Computed values

Co1 Pd1 Ru2 Si6 W2 (Fmm2, No. 42) by OFR2 (remark: doubtful: it includes the strain energy of another functional's geometry) => formation energy from the elements -0.19 eV/atom
Hf1 S2 Se4 Sn2 (C2/m, No. 12), two-dimensional (2D) nanosheet, 1-layer slab by rev-vdW-DF2 (remark: doubtful: it includes the strain energy of another functional's geometry) => formation energy from the elements -0.61 eV/atom
ordered LaZnSi0.5Ge0.5 (C222_1, No. 20) by PBEsol => formation energy from the elements -0.66 eV/atom
La2Lu2Co2Sn5 (Cm) by LDA (remark: doubtful: it includes the strain energy of another functional's geometry) => formation energy from the elements -0.58 eV/atom
Cd1 Se4 Sn3 (P4/mmm, No. 123) by BLYP (remark: doubtful: it includes the strain energy of another functional's geometry) => formation energy from the elements -0.42 eV/atom
Hf1 Nb2 Sb1 (Cmcm, No. 63) by PET-MAD-S 1.6 (machine-learned potential) => formation energy from the elements -0.35 eV/atom
Al6 Pd5 (C2/m, No. 12) by PET-MAD-S 1.6 (machine-learned potential) => formation energy from the elements -0.83 eV/atom
Au3 Pd1 Sn6 (P2_1/c, No. 14) by PBEsol => formation energy from the elements -0.24 eV/atom
ordered In0.4Ga0.6P0.2As0.8 (Imm2, No. 44) by PBEsol => formation energy from the elements -0.26 eV/atom
Al2 C1 N1 Nb4 (P-3m1, No. 164) by MS2 (remark: doubtful: it includes the strain energy of another functional's geometry) => formation energy from the elements -0.67 eV/atom
Ge3 Mo2 Si3 Ti1 (C2, No. 5) by PET-OMat-S (machine-learned potential) => formation energy from the elements -0.33 eV/atom
ordered Ba0.5Ca0.5Au (P4/mmm, No. 123) by HSE06 (remark: doubtful: it includes the strain energy of another functional's geometry) => formation energy from the elements -0.68 eV/atom